Simulation summary

PBEsol on r2SCAN+rVV10 geometries predicts that a substrate-free Hf0.5Zr0.5O2 film with a thickness of 6 cation layers, cut parallel to the (111) plane of the polar Pca21 crystal (polar axis c, Hf and Zr in alternate planes, with 1 × (OH⁻ added on the positive face and H⁺ added on the negative face), doped with 2 N for O and 1 O vacancy per 45 Å² cell, dopants in the outermost cation layer at the polarization's negative face) (remark: not checked against measurements; includes a lasting rearrangement of the host) has a nitrogen doping energy ΔE for film + NH3 → doped film + H2O of 2.214 eV per N.